[r²SCAN+rVV10] Hg3Se2Cl2 (P-4m2, tetragonal): energy of formation = -0.46 eV/atom
[r²SCAN] BaCa2TiO5 (Immm): energy of formation = -3.29 eV/atom
[r²SCAN] RbCrF4 (P4/mmm, tetragonal): energy of formation = -3.13 eV/atom
[GGA-PBEsol] NaSn (P4/mmm): energy of formation = -0.18 eV/atom; vs experimental value: NaSn (I41/acd): formation enthalpy -12 kcal/mol, or -0.26 eV/atom (298 K)